First-principles data

ωB97M-V/SMD//B3LYP-D4 with no outer waters run on [GaF3(OH)(H2O)2]⁻ dissolved in water, octahedrally coordinated, singlet spin state finished: WBI_min(Ga–F) = 0.48, largest WBI among the Ga–F bonds = 0.49, Ga–hydroxido Wiberg BO = 0.59, WBI_min(Ga–OH2) = 0.24, WBI_max(Ga–OH₂) = 0.26